Simulation summary

Q: What does r2SCAN+D3(BJ) give for C8H4N2Se2 [P21/c]?
A: The lowest Γ-point phonon frequency excluding acoustic modes (imaginary reported as negative) is 32.87 cm⁻¹.

Q: What does LDA give for TaNb2CN2 [P-3m1]?
A: The D(E) averaged from about 0.2 eV below to about 0.2 eV above E_F is 0.429 states/eV per atom.

Task: estimate the PBEsol result for Hf4V2Ge5 [Ibam].
Answer: D(E) averaged from about 0.4 eV below to about 0.4 eV above E_F 0.520 states/eV per atom

Task: estimate the r2SCAN0 result for Cs3MoO3H3 [R3].
Answer: calculated smallest valence-to-conduction band gap at the same k-point 5.145 eV